compound & symmetry & system & functional & remark & result & experimental value \\
\hline
Ag$_{2}$MnGeS$_{4}$ & I$\bar{4}$ & at 300 K & r2SCAN meta-GGA & - & a-axis phonon thermal conductivity κ$_{ph}$ 0.71 W/m·K; b-axis lattice thermal conductivity 0.71 W/m·K; lattice thermal conductivity κ$_{l}$ in the c direction 0.60 W/m·K & - \\
yttrium nickel rhodium oxide Y$_{2}$NiRhO$_{6}$ & P2$_{1}$/c & at 600 K & r2SCAN+U & - & κ$_{L}$ 2.8 W/m·K; lattice thermal conductivity κ$_{pure}$ of isotopically pure material 2.8 W/m·K; lattice thermal conductivity κ$_{L}$ for 100 nm grains 2.3 W/m·K; lattice thermal diffusivity α$_{L}$ 0.81 mm²/s; ρc_v 3.46 MJ/(m³ K); heat-capacity-weighted anharmonic linewidth-to-frequency ratio in percent 4.3 & - \\
CaLaAsTe & R3m & at 300 K & r2SCAN+rVV10 & - & a-axis phonon thermal conductivity κ$_{ph}$ 6.0 W/m·K; b-axis lattice thermal conductivity 6.0 W/m·K; lattice thermal conductivity κ$_{l}$ in the c direction 4.6 W/m·K & - \\
cesium titanium chloride CsTi$_{2}$Cl$_{7}$ & P2$_{1}$/m & at 600 K & r2SCAN+U+rVV10 & - & κ$_{L}$ 0.48 W/m·K; lattice thermal conductivity κ$_{pure}$ of isotopically pure material 0.49 W/m·K; lattice thermal conductivity κ$_{L}$ for 100 nm grains 0.46 W/m·K; lattice thermal diffusivity α$_{L}$ 0.32 mm²/s; ρc_v 1.53 MJ/(m³ K); heat-capacity-weighted anharmonic linewidth-to-frequency ratio in percent 7.9 & - \\
AlB2-type CrB$_{2}$ & - & at 300 K & r2SCAN meta-GGA & metallic, and in good metals electrons carry most of the heat; the lattice part leaves out scattering by electrons, so may be too high & a-axis phonon thermal conductivity κ$_{ph}$ 85 W/m·K; b-axis lattice thermal conductivity 85 W/m·K; lattice thermal conductivity κ$_{l}$ in the c direction 74 W/m·K & thermal conductivity = 22.3 W/(m K) (293 K, zero porosity), thermal conductivity = 30.98 W/(m K) \\
KLaSiSe$_{4}$ & P2$_{1}$ & at 300 K & r2SCAN+rVV10 & - & a-axis phonon thermal conductivity κ$_{ph}$ 0.73 W/m·K; b-axis lattice thermal conductivity 0.75 W/m·K; lattice thermal conductivity κ$_{l}$ in the c direction 0.45 W/m·K & - \\
brownmillerite Ca$_{2}$MnGaO$_{5}$ & Pnma & at 600 K & r2SCAN+U & - & a-axis phonon thermal conductivity κ$_{ph}$ 2.5 W/m·K; b-axis lattice thermal conductivity 2.1 W/m·K; lattice thermal conductivity κ$_{l}$ in the c direction 2.5 W/m·K & - \\
yttrium copper fluoride YCuF$_{5}$ & C2/c & at 300 K & r2SCAN meta-GGA & - & κ$_{L}$ 2.8 W/m·K; lattice thermal conductivity κ$_{pure}$ of isotopically pure material 2.8 W/m·K; lattice thermal conductivity κ$_{L}$ for 100 nm grains 2.5 W/m·K; lattice thermal diffusivity α$_{L}$ 1.1 mm²/s; ρc_v 2.47 MJ/(m³ K); heat-capacity-weighted anharmonic linewidth-to-frequency ratio in percent 5.7 & - \\